According to r²SCAN, the nearest metal to an H on metal at interstitial H (charge -1) in amorphous In-Ga-Zn-O (In:Ga:Zn = 3:1:2) (remark: such values missed their lab check, which had only other elements; a learned potential made the glass; some sites include a lasting rearrangement of the glass; most sites probably have a lower form) has a mean magnitude of the ¹¹⁵In quadrupolar coupling constant C_Q over 10 sites where that atom is In of 328 MHz, a ¹¹⁵In C_Q magnitude (min. of 10 In sites) of 178 MHz, a max abs(C_Q) for ¹¹⁵In over 10 sites where that atom is In of 575 MHz, a variability (1 SD) in the magnitude of the ¹¹⁵In QCC (C_Q) across 10 In-occupied sites of 129 MHz, a magnitude of the ¹¹⁵In quadrupole coupling constant C_Q (e²qQ/h), mean of 4 sites bonded to 4 O and 1 H of 324 MHz and a magnitude of the ¹¹⁵In quadrupole coupling constant C_Q (e²qQ/h), mean of 6 sites bonded to 5 O and 1 H of 331 MHz.
At the LAK on r2SCAN geometries level, a metal with a share of the trapped electrons at an O vacancy (charge 0) in amorphous In-Ga-Zn-O (In:Ga:Zn = 1:3:6) (remark: such values missed their lab check, which had only other elements; a learned potential made the glass; some sites may ionize in a larger cell) shows a mean magnitude of the ¹¹⁵In quadrupolar coupling constant C_Q over 5 sites where that atom is In of 276 MHz, a ¹¹⁵In C_Q magnitude (min. of 5 In sites) of 185 MHz, a max abs(C_Q) for ¹¹⁵In over 5 sites where that atom is In of 344 MHz and a variability (1 SD) in the magnitude of the ¹¹⁵In QCC (C_Q) across 5 In-occupied sites of 64 MHz.
At the HSE06 on r2SCAN geometries level, the nearest metal to an H on metal at interstitial H (charge -1) in amorphous In-Ga-Zn-O (In:Ga:Zn = 2:1:1) (remark: such values missed their lab check, which had only other elements; a learned potential made the glass; some sites aren't minima in HSE06; some sites include a lasting rearrangement of the glass; most sites probably have a lower form) shows a mean magnitude of the ¹¹⁵In quadrupolar coupling constant C_Q over 14 sites where that atom is In of 250 MHz, a ¹¹⁵In C_Q magnitude (min. of 14 In sites) of 127 MHz, a max abs(C_Q) for ¹¹⁵In over 14 sites where that atom is In of 416 MHz, a variability (1 SD) in the magnitude of the ¹¹⁵In QCC (C_Q) across 14 In-occupied sites of 87 MHz and a magnitude of the ¹¹⁵In quadrupole coupling constant C_Q (e²qQ/h), mean of 10 sites bonded to 5 O and 1 H of 248 MHz.
At the LAK on r2SCAN geometries level, the nearest metal to an H on metal at an O vacancy holding one H (charge -1; with two electrons trapped on metals) in amorphous InGaZnO4 of low density (5.53 g/cm³) (remark: such values missed their lab check, which had only other elements; a learned potential made the glass; some sites may ionize in a larger cell; some sites aren't minima in HSE06; most sites are probably less stable than at charge +1) shows a mean magnitude of the ¹¹⁵In quadrupolar coupling constant C_Q over 4 sites where that atom is In of 319 MHz, a ¹¹⁵In C_Q magnitude (min. of 4 In sites) of 212 MHz, a max abs(C_Q) for ¹¹⁵In over 4 sites where that atom is In of 584 MHz and a variability (1 SD) in the magnitude of the ¹¹⁵In QCC (C_Q) across 4 In-occupied sites of 177 MHz.
According to HSE06 on r2SCAN geometries, the nearest metal to an H on metal at interstitial H (charge -1) in amorphous In-Ga-Zn-O (In:Ga:Zn = 1:2:1) (remark: such values missed their lab check, which had only other elements; a learned potential made the glass; some sites include a lasting rearrangement of the glass; most sites probably have a lower form) has a mean magnitude of the ¹¹⁵In quadrupolar coupling constant C_Q over 4 sites where that atom is In of 404 MHz, a ¹¹⁵In C_Q magnitude (min. of 4 In sites) of 338 MHz, a max abs(C_Q) for ¹¹⁵In over 4 sites where that atom is In of 505 MHz and a variability (1 SD) in the magnitude of the ¹¹⁵In QCC (C_Q) across 4 In-occupied sites of 81 MHz.